Simulation summary

compound & space group & case & measured & theory & remark & E_vac − E_VBM [eV] \\
\hline
zinc-blende AlAs & F-43m & (110) surface, 16.2 Å film & AlAs (F-43m): ionisation energy 6 eV & PBE+D4 & - & 5.31 \\
Sn3S4Se2 & - & 2D form & - & HSE & doubtful & 6.64 \\
GeSi5 & Imm2 & (100) slab, 5.8 Å thick hydrogen-passivated film & - & SCAN & - & 5.04 \\
B3P2N & Cmcm & 2D form, 1 ML & - & DFT-LDA & - & 4.54 \\
zinc-blende BSb & - & (110) slab, film 7.4 angstroms in thickness & - & r²SCAN+D3(BJ) & - & 4.88 \\
3R-CuInO2 & - & (11-20) slab, film 5.0 angstroms in thickness & - & revPBE & - & 4.29 \\
akimotoite (MgSiO3) & R-3 & (11-20) slab, film 7.1 angstroms in thickness & - & r²SCAN & - & 6.94 \\
calcium bromide CaBr2 & - & slab model of the (001) surface, approximately 11 Å thick, with Sn on the outermost Ca sites & - & DFT-LDA & - & 6.44 \\
Sc4SSe3Te2 & - & sheet & - & GGA-PBEsol & - & 5.51 \\
rubidium cadmium chloride Rb2CdCl4 & I4/mmm & (100) slab, film 7.8 angstroms in thickness & - & r²SCAN & - & 6.32 \\
HgSbSe3 & - & 2D form & - & PBEsol+D3 & - & 5.45 \\
PbSnSSe & R3m & (11-20) slab, film 4.2 angstroms in thickness & - & HSE06@PBE & - & 5.08 \\